Simulation summary

InHg (Pm-3m, cubic), wavelength: 633, thickness: 10 | PBEsol, for the best-conducting or the mean polarisation | first plasmon energy E$_p$ (best-conducting or mean polarisation) 9.97 eV